| Compound | Symmetry | Method | Repulsion by spin fluctuations μₛ |
|---|---|---|---|
| Sc6Ta3C6S2Br | P-3m1 | DFT (LDA) | 0.05 |